- Bi2InSbSe6 [Cm]: PET-OMat-S+D3(BJ) (machine-learned potential) average volume per atom 27.1 Å^3/atom